Simulation summary

## ordered Ga$_{0.25}$Al$_{0.75}$N (space group Pmm2)
WC results
mean atomic volume: 10.3 Å³/atom

## MnFeCo6 (space group P4/mmm), -1.6% biaxial strain in the (110) plane
MEAM (force field) results
mean atomic volume: 11.1 Å³/atom